Computed values

ZnCd<sub>7</sub>S<sub>2</sub>Se<sub>4</sub>Te<sub>2</sub> (space group Imm2) by MACE-MPA-0 (machine-learned potential) → Hill shear modulus 14.19 GPa, E<sub>VRH</sub> 38.03 GPa, Γ-point frequency of the computational cell's topmost phonon branch 220.4 cm-1, mixing energy relative to Cd<sub>4</sub>SSe<sub>2</sub>Te and Zn<sub>4</sub>SSe<sub>2</sub>Te in the Amm2 structure 21.51 meV per atom, ν<sub>VRH</sub> 0.340, polycrystalline longitudinal sound velocity 3.368 km/s
AuAlClBr<sub>3</sub> (space group P1), free-standing 2D crystal, 2 layers by DFT-LDA (remark: doubtful) → ionization potential 6.96 eV
Sr<sub>2</sub>AlO<sub>4</sub> (space group I4/mmm) by MACE-MPA-0 (machine-learned potential) → formation energy -2.81 eV atom⁻¹
Ba<sub>3</sub>AgAu<sub>3</sub>In<sub>2</sub> (space group Cm) by GGA-PBEsol → formation energy -0.55 eV atom⁻¹
Ta<sub>3</sub>CSe<sub>3</sub>, neutral C vacancy (V<sub>C</sub>) in a sheet, 28-atom cell by r²SCAN → work function Φ 4.92 eV
Sc<sub>3</sub>PdO (space group Cmcm), (110)-oriented surface, 6.4 Å film by GGA-PBEsol → density of states within about 0.2 eV of the Fermi energy 0.816 states/eV per atom
Y<sub>2</sub>CdMgAs<sub>2</sub>O<sub>2</sub> (space group P-4m2) by HSE → a-axis length 4.058 angstrom, unit cell dimension c 9.046 angstrom, D<sub>calc</sub> 5.533 g/cm³, ⟨d<sub>NN</sub>⟩ 2.476 angstrom, mean nearest-neighbour (NN) distance of magnesium for a coordination number of 8 2.777 angstrom
calcium nitride (Ca<sub>3</sub>N<sub>2</sub>) (space group P-3m1), (11-20)-oriented surface, 5.8 Å film by HSE → E<sub>surf</sub> 1.27 J m⁻²